Simulation summary

## polar orthorhombic (Pca2_1) HfO₂, Zr on 25% of cation sites, dopants filling adjacent cation planes in turn, planes normal to the polar phase's c axis, stress-free, Hf24Zr8O64 cell
DFT-LDA results
lattice parameter a: 5.190 angstrom
lattice constant b: 4.987 angstrom
lattice constant c: 5.006 angstrom

## amorphous InGaZnO4, O atom (bonded to 2 In, 1 Ga and 1 Zn; 2.91 Å from the defect) at interstitial H (charge -1; as H on metal; nearest metals Zn at 1.7 Å, In at 2.1 Å, Zn at 2.9 Å, Ga at 3.0 Å and In at 3.2 Å)
HSE06 on r2SCAN geometries results
remark: such values missed their lab check; a learned potential made the glass; usually not the lowest form at this charge; includes a lasting rearrangement of the glass
¹⁷O QCC (C_Q): -1.50 MHz

## fluorinated β-Ga2O3(010), with 11.6 F per nm², reaction GaBr* + F* + HBr(g) → GaBr2* + HF(g) at a top Ga atom (originally bonded to 3 F and 2 O), 1.37 nm² cell
HSE06-D3(BJ)//r2SCAN+rVV10 results
remark: not checked against measurements; a state may be metastable; the surface is metastable, as it has a lower form
ΔE_uptake of the ligand: -0.22 eV

## bare TiN(100), reaction Mo(cht)(CO)3 → Mo(cht)(CO)2* + CO* (Mo(cht)(CO)3 = tricarbonyl(cycloheptatriene)molybdenum) at a full inhibitor layer of butanethiol (bound by BuSH → C4H9S* + ½ H2; 5.6 per nm²), 1.78 nm² cell, gas at 10 Pa
transition-state theory on r2SCAN+rVV10 results
remark: not checked against measurements; from a constrained structure, not a true saddle; its electronic state is in doubt; the reference layer relaxed to a lower form; with estimated vibrations
log10 of the prefactor of the reaction from the adsorbed state in s⁻¹ at 250 °C: 10.8
log10 of the forward rate constant from the adsorbed state (s⁻¹) at 250 °C: -55.6

## gas-phase dissociative electron attachment e⁻ + Rh(acac)(cod) → Rh(cod)⁻ + acac, acac: acetylacetonato, cod: 1,5-cyclooctadiene
B2GP-PLYP-D3(BJ)//ωB97X-D3(BJ) results
remark: not checked against measurements; a ground state's spin is unsure
thermochemical reaction threshold ΔE(0 K): 4.21 eV

## gaseous NbH, name: niobium monohydride
ωB97M-V without VV10//ωB97X-D3(BJ) results
remark: not checked against measurements
mean static electronic polarizability volume α′: 13.0 Å³

## C₂H₅ on Pt(111), 1.29 nm² cell
optB88-vdW//rev-vdW-DF2 results
remark: a forced packing, past saturation
adlayer formation energy per adsorbate at 10.1/nm², with gaseous CH₄ and H₂ as reference states: 2.09 eV

## HCOOH* → HCO* + OH* on Rh(111) precovered with 6.0 Cl atoms/nm², 1.01 nm² cell
harmonic transition-state theory on RPBE//rev-vdW-DF2 results
remark: the barrier may be too high, as the path starts above the reactants' lowest state; the reactant is unbound in this method, so this means little
lg(k_fwd/s⁻¹) at 200 °C: -2.2
lg(k_fwd/s⁻¹) at 300 °C: 0.3
lg(k_fwd/s⁻¹) at 400 °C: 2.1